With r2SCAN, we obtain for Zr3NiIrAuAl3 (space group P-6) a modulus of rigidity (G) of 76.8 GPa, a modulus of elasticity of 198 GPa, a Poisson ratio (ν) of 0.29, a crystallographic density D_x of 8.57 g/cm³, a bulk modulus under hydrostatic loading of 154 GPa and a universal anisotropy index A^U of 0.57. Calculations on Sr3Pt3Cu (space group C2/m) with r2SCAN yield a V_zz(Cu) of 5.21 ×10²¹ V/m², an EFG asymmetry (Cu) of 0.16, a Cu quadrupolar coupling magnitude of 27.7 MHz and a maximum copper nuclear quadrupole resonance (NQR) frequency of 13.9 MHz. With r2SCAN+rVV10, we obtain for C30H22Co2N4O10 (space group P-1) a mean atomic volume of 9 Å³ per atom. With r2SCAN, we obtain for Er2FeGa8 (space group P4/mmm) (remark: metallic, and in good metals electrons carry most of the heat) a Pugh's ratio B/G of 1.55, a longitudinal sound velocity of 4.32 km s⁻¹, a transverse sound velocity of 2.54 km s⁻¹, a Debye velocity of 2.82 km s⁻¹, a Θ_D of 323 K and a glass limit of κ_lat of 0.77 W/mK.